Simulation summary

| compound | space group | theory | plasma frequency [eV] | rms Fermi velocity [×10⁵ m/s] | resistivity times mean free path [×10⁻¹⁶ Ω m²] | lowest plasma frequency [eV] | highest plasma frequency [eV] | resistivity times mean free path along best axis [×10⁻¹⁶ Ω m²] |
|---|---|---|---|---|---|---|---|---|
| Cr1 Se1 Te3 V2 | Cm, No. 8 | r2SCAN | 0.93 | 1.70 | 130 | 0.53 | 1.14 | 80.7 |
| Ho-Au compound Ho2Au | Pnma, No. 62 | r2SCAN | 2.58 | 2.81 | 22.6 | 2.29 | 2.77 | 18.9 |
| Hf-Ti-Rh compound HfTi2Rh5 | Pbam, No. 55 | r2SCAN | 2.91 | 3.26 | 21.3 | 2.79 | 3.09 | 17.9 |
| Pd-Pt-Cu compound PdPt4Cu | P4/mmm, No. 123 | r2SCAN | 6.46 | 4.02 | 6.01 | 5.64 | 6.84 | 5.33 |
| Mg-Ni-In compound Mg2NiIn | P6_3/mmc, No. 194 | r2SCAN | 5.08 | 7.05 | 14.1 | 3.71 | 5.64 | 12.0 |
| Zr-Mn-Al compound Zr3Mn2Al | P4/mmm, No. 123 | r2SCAN | 2.59 | 2.66 | 22.1 | 2.06 | 2.82 | 18.8 |
| silver palladium telluride (Ag2Pd3Te8) | C2/m, No. 12 | r²SCAN+rVV10 | 2.77 | 4.26 | 28.7 | 2.29 | 3.04 | 25.0 |
| hafnium titanium telluride (HfTi2Te) | Pnma, No. 62 | r2SCAN | 2.11 | 2.03 | 24.3 | 2.00 | 2.20 | 22.4 |
| potassium cobalt bromide (K2CoBr6) | R-3m, No. 166 | r²SCAN+U+rVV10 | 1.59 | 2.37 | 50.5 | 1.58 | 1.60 | 50.0 |
| Y-Zr-Bi compound Y5ZrBi6 | C2/m, No. 12 | r²SCAN+rVV10 | 2.80 | 5.93 | 38.4 | 2.72 | 2.92 | 34.9 |
| Ni-Pd compound Ni2Pd13 | P-1, No. 2 | r2SCAN | 4.67 | 3.37 | 10.7 | 4.37 | 4.93 | 9.83 |
| Cr-Pt-Cu compound CrPt6Cu5 | Immm, No. 71 | r2SCAN | 3.35 | 3.14 | 16.2 | 3.16 | 3.69 | 13.3 |